Calculated properties

At the r2SCAN+rVV10 level, Fd-3m SrPd2(100) on P4/mbm RbAlF4(001) shows a shortest nearest-neighbor distance across the interface of 2.47 Å and an interface dipole Δ of 3.35 eV.